When a pair made of F incorporated on the N sublattice and Cd incorporated on the Ga sublattice (FN–CdGa) in gallium nitride (GaN) (charge 0, spin 1/2, about C1 symmetry) is calculated with r²SCAN on HSE06 geometries (remark: this charge is never the stable one), the total cadmium spin population is 0.10 electrons, the total fluorine spin population is 0.12 electrons, the total gallium spin population is 0.40 electrons and the total nitrogen spin population is 0.39 electrons.